Calculated properties

According to PBE, TiC on nitride planes Al·Al·Al·Al·Al·Al·Al·Al·Al·Al·Al·Al on GaN at −2.4% strain, In in channel plane 3 (remark: planes in order from the GaN) has a sheet density of 14.3 10¹²/cm², a mean barrier height of 2.43 eV, a least buckling of a nitride plane of 0.61 Å, a depth of the electron gas of 6.01 Å and a subband splitting of 1.15 eV.
At the GGA-PBEsol level, TiN-gated GaN with an 8-monolayer nitride barrier (layer sequence 7×Al, 1×Ga) and In in channel monolayer 3 at strain ε = −2.4% (remark: planes in order from the GaN) shows a sheet density of 15.7 10¹²/cm², a mean barrier height of 1.95 eV, a least buckling of a nitride plane of 0.60 Å, a depth of the electron gas of 5.78 Å and a subband splitting of 1.17 eV.